Computed values

With r2SCAN, we obtain for Al4Pd2LaSi (#129) an electrons per atom (filled shells, Al 3p) of 2.0, a band centre from the Fermi level (filled shells, Al 3p) of -3.42 eV, an electrons per atom (filled shells, Si 3p) of 3.0 and a band centre from the Fermi level (filled shells, Si 3p) of -2.99 eV.

With r2SCAN, we obtain for Ba3Zn2B3O9F (#62) an electrons per atom (filled shells, Ba 5p) of 5.9, a band centre from the valence band top (filled shells, Ba 5p) of -10.82 eV, an electrons per atom (filled shells, Zn 3d) of 9.9, a band centre from the valence band top (filled shells, Zn 3d) of -4.46 eV, an electrons per atom (filled shells, B 2p) of 1.1 and a band centre from the valence band top (filled shells, B 2p) of -4.40 eV.

Calculations on ordered ZrTiGe0.5Si0.5 (#99) with r2SCAN yield an electrons per atom (filled shells, Ge 4p) of 3.2, a band centre from the Fermi level (filled shells, Ge 4p) of -2.79 eV, an electrons per atom (filled shells, Si 3p) of 3.2 and a band centre from the Fermi level (filled shells, Si 3p) of -2.75 eV.

Calculations on C13H12ClN3O4 (#15) with r2SCAN+rVV10 yield an electrons per atom (filled shells, C 2p) of 2.7, a band centre from the valence band top (filled shells, C 2p) of -5.44 eV, an electrons per atom (filled shells, H 1s) of 0.6, a band centre from the valence band top (filled shells, H 1s) of -6.91 eV, an electrons per atom (filled shells, O 2p) of 4.6 and a band centre from the valence band top (filled shells, O 2p) of -4.42 eV.

With r2SCAN, we obtain for MgSrCs2F6 (#123) an electrons per atom (filled shells, Cs 5p) of 5.9, a band centre from the valence band top (filled shells, Cs 5p) of -4.47 eV, an electrons per atom (filled shells, F 2p) of 5.8 and a band centre from the valence band top (filled shells, F 2p) of -0.83 eV.

With r2SCAN, we obtain for CaMgAl (Amm2) an electrons per atom (filled shells, Al 3p) of 3.1 and a band centre from the Fermi level (filled shells, Al 3p) of -2.17 eV.

Calculations on GaIn2Mg4 (#63) with r2SCAN yield an electrons per atom (filled shells, Ga 4p) of 3.1 and a band centre from the Fermi level (filled shells, Ga 4p) of -2.29 eV.

Calculations on Ni4MgP3 (#123) with r2SCAN yield an electrons per atom (filled shells, Ni 3d) of 8.9, a band centre from the Fermi level (filled shells, Ni 3d) of -2.59 eV, an electrons per atom (filled shells, P 3p) of 4.0 and a band centre from the Fermi level (filled shells, P 3p) of -5.53 eV.

With r2SCAN, we obtain for In7Ga3Sn2 (P2/m) an electrons per atom (filled shells, In 5s) of 1.3, a band centre from the Fermi level (filled shells, In 5s) of -4.75 eV, an electrons per atom (filled shells, In 5p) of 1.7, a band centre from the Fermi level (filled shells, In 5p) of -3.39 eV, an electrons per atom (filled shells, Ga 4s) of 1.2 and a band centre from the Fermi level (filled shells, Ga 4s) of -6.21 eV.

With r2SCAN, we obtain for InCo5La12 (#71) an electrons per atom (filled shells, La 5d) of 2.3, a band centre from the Fermi level (filled shells, La 5d) of -1.48 eV, an electrons per atom (filled shells, La 4f) of 0.2, a band centre from the Fermi level (filled shells, La 4f) of -1.20 eV, an electrons per atom (filled shells, Co 3d) of 7.8 and a band centre from the Fermi level (filled shells, Co 3d) of -1.84 eV.

Calculations on TaCs2Cl4F2 (#12) with r2SCAN+rVV10 yield an electrons per atom (filled shells, Cs 5p) of 6.0, a band centre from the valence band top (filled shells, Cs 5p) of -8.81 eV, an electrons per atom (filled shells, Ta 5d) of 2.8, a band centre from the valence band top (filled shells, Ta 5d) of -4.71 eV, an electrons per atom (filled shells, Cl 3p) of 5.5 and a band centre from the valence band top (filled shells, Cl 3p) of -4.24 eV.

With r2SCAN+U, we obtain for CrCa2SbO6 (#14) an electrons per atom (filled shells, O 2p) of 5.2 and a band centre from the valence band top (filled shells, O 2p) of -3.05 eV.

With r2SCAN, we obtain for RuRhIn2 (P4/mmm) an electrons per atom (filled shells, Ru 4d) of 7.6, a band centre from the Fermi level (filled shells, Ru 4d) of -1.64 eV, an electrons per atom (filled shells, Rh 4d) of 8.5, a band centre from the Fermi level (filled shells, Rh 4d) of -2.17 eV, an electrons per atom (filled shells, In 5s) of 0.9 and a band centre from the Fermi level (filled shells, In 5s) of -6.54 eV.

Calculations on Ba3CuSb2O9 (Cc) with r2SCAN+U yield an electrons per atom (filled shells, Ba 5p) of 5.9, a band centre from the valence band top (filled shells, Ba 5p) of -10.72 eV, an electrons per atom (filled shells, Cu 3d) of 9.2, a band centre from the valence band top (filled shells, Cu 3d) of -3.32 eV, an electrons per atom (filled shells, Sb 5s) of 0.7 and a band centre from the valence band top (filled shells, Sb 5s) of -8.26 eV.

Calculations on CrCeSbO6 (#163) with r2SCAN+U yield an electrons per atom (filled shells, Sb 5s) of 0.7, a band centre from the valence band top (filled shells, Sb 5s) of -8.30 eV, an electrons per atom (filled shells, Sb 5p) of 1.0, a band centre from the valence band top (filled shells, Sb 5p) of -5.24 eV, an electrons per atom (filled shells, O 2p) of 4.9 and a band centre from the valence band top (filled shells, O 2p) of -3.04 eV.

Calculations on AlMo2Sc (#216) with r2SCAN yield an electrons per atom (filled shells, Sc 3d) of 1.9, a band centre from the Fermi level (filled shells, Sc 3d) of -1.88 eV, an electrons per atom (filled shells, Mo 4d) of 5.3, a band centre from the Fermi level (filled shells, Mo 4d) of -1.81 eV, an electrons per atom (filled shells, Al 3p) of 2.4 and a band centre from the Fermi level (filled shells, Al 3p) of -2.37 eV.

With r2SCAN+rVV10, we obtain for NH4Te2·NH3 (#1) an electrons per atom (filled shells, N 2p) of 4.3, a band centre from the Fermi level (filled shells, N 2p) of -8.09 eV, an electrons per atom (filled shells, H 1s) of 0.5, a band centre from the Fermi level (filled shells, H 1s) of -8.94 eV, an electrons per atom (filled shells, Te 5s) of 1.9 and a band centre from the Fermi level (filled shells, Te 5s) of -10.77 eV.

Calculations on C7H5FeNO5 (#14) with r2SCAN+rVV10 yield an electrons per atom (filled shells, N 2p) of 3.3, a band centre from the valence band top (filled shells, N 2p) of -6.29 eV, an electrons per atom (filled shells, H 1s) of 0.5, a band centre from the valence band top (filled shells, H 1s) of -8.33 eV, an electrons per atom (filled shells, Fe 3d) of 6.1 and a band centre from the valence band top (filled shells, Fe 3d) of -3.59 eV.

With r2SCAN, we obtain for Fe2HfSi2 (#57) an electrons per atom (filled shells, Hf 5d) of 3.3, a band centre from the Fermi level (filled shells, Hf 5d) of -3.41 eV, an electrons per atom (filled shells, Fe 3d) of 7.0, a band centre from the Fermi level (filled shells, Fe 3d) of -2.64 eV, an electrons per atom (filled shells, Si 3p) of 3.0 and a band centre from the Fermi level (filled shells, Si 3p) of -4.55 eV.

Calculations on InFe4Ti5 (#123) with r2SCAN yield an electrons per atom (filled shells, Ti 3d) of 2.9, a band centre from the Fermi level (filled shells, Ti 3d) of -1.91 eV, an electrons per atom (filled shells, Fe 3d) of 6.9, a band centre from the Fermi level (filled shells, Fe 3d) of -2.09 eV, an electrons per atom (filled shells, In 5s) of 1.1 and a band centre from the Fermi level (filled shells, In 5s) of -6.25 eV.

With r2SCAN, we obtain for MoTmO4F (#14) an electrons per atom (filled shells, F 2p) of 5.6 and a band centre from the valence band top (filled shells, F 2p) of -2.55 eV.

Calculations on AuAg4Te5 (#87) with r2SCAN+rVV10 yield an electrons per atom (filled shells, Te 5p) of 4.5 and a band centre from the Fermi level (filled shells, Te 5p) of -3.02 eV.

With r2SCAN, we obtain for Sn6NiSr2 (#164) an electrons per atom (filled shells, Ni 3d) of 9.0, a band centre from the Fermi level (filled shells, Ni 3d) of -1.98 eV, an electrons per atom (filled shells, Sn 5s) of 1.6, a band centre from the Fermi level (filled shells, Sn 5s) of -7.14 eV, an electrons per atom (filled shells, Sn 5p) of 2.8 and a band centre from the Fermi level (filled shells, Sn 5p) of -2.90 eV.

With r2SCAN, we obtain for ZnVTi2 (#123) an electrons per atom (filled shells, Ti 3d) of 3.1, a band centre from the Fermi level (filled shells, Ti 3d) of -1.41 eV, an electrons per atom (filled shells, V 3d) of 3.9, a band centre from the Fermi level (filled shells, V 3d) of -1.72 eV, an electrons per atom (filled shells, Zn 3d) of 9.9 and a band centre from the Fermi level (filled shells, Zn 3d) of -7.15 eV.